| Crystal | Symmetry | System | Method | Remark | Conduction-band effective mass [m₀] |
|---|---|---|---|---|---|
| monoclinic AgZnGaS3 | Cm | +1% isotropic strain within the (001) plane | LDA | - | 0.13 |
| monoclinic CdTiSi2O7 | C2 | - | v2-sregTM | doubtful | 2.18 |
| monoclinic RbTaP2O8 | C2/m | uniaxial strain ∥ [001]: +0.5% | EV93 | doubtful | 1.16 |
| tetragonal Zn2GaPN4 | I-4 | - | v2-sregTM | - | 0.29 |
| β-SnSe | Cmcm | +2% uniaxial strain along [001], other dimensions held | mBJ | - | 0.22 |
| cubic Na3SbO4 | I-43m | - | r2SCAN | - | 0.41 |
| monoclinic Tl2TeS4 | C2/m | - | r2SCAN+D3(BJ) | - | 0.37 |
| monoclinic AgAlSe2O8 | C2/m | 6 GPa | HSE06 | - | 0.45 |
| monoclinic Rb2Se5 | C2/m | - | r2SCAN+D3(BJ) | - | 0.56 |
| GdAgOTe | P4/nmm | - | PBEsol | - | 2.13 |
| trigonal CdHgZn4Te6 | P3m1 | - | r2SCAN | - | 0.09 |
| tetragonal BaSrCa2S8 | P422 | - | HSE06 | doubtful: two programs disagree under PBEsol | 0.55 |
| hexagonal CsY2TlTe4 | P-6m2 | +2.4% equibiaxial strain in (0001), other strain components zero | r2SCAN | - | 0.60 |
| triclinic C4H4GaI3N2 | P-1 | -0.8% isotropic strain within the (001) plane | rVV10 | doubtful | 5.69 |
| orthorhombic Ge2SnS3 | Pmmn | - | LAK | - | 0.35 |
| dimorphite (As4S3) | - | 1.5 GPa | N12 | - | 0.92 |